We ran DFT (r2SCAN) on Au1 F6 Fr2 K1 (#225) and found that its electron density-of-states effective mass is 24 m0, its N$_C$ (300 K) is 2.9e+21 per cm³, its CB1–CB2 separation within the CBM spin channel is 0.00 eV, its density-of-states mass m$_d$* for holes is 35 m0, its effective density of states in the valence band at 300 K is 5.2e+21 per cm³ and its separation of the two highest valence bands in the VBM spin channel is 0.00 eV.
When Br7 Ca2 Cs1 Li2 (#139) is calculated with r2SCAN+rVV10, the electron density-of-states effective mass is 1.4 m0, the N$_C$ (300 K) is 4.2e+19 per cm³, the energy separation between the two lowest conduction bands is 0.00 eV, the m$_h$ is 2.1 m0, the density-of-states mass m$_d$* for holes is 4.3 m0 and the effective density of states in the valence band at 300 K is 2.2e+20 per cm³.